First-principles data

Task: estimate the PET-OMat-S (machine-learned potential) result for HfN₃TiV (P3m1).
Answer: bulk elastic modulus 238 GPa

Q: What does GGA-PBEsol give for VPt2Al (Fm-3m)?
A: The formation enthalpy is -0.59 eV per atom.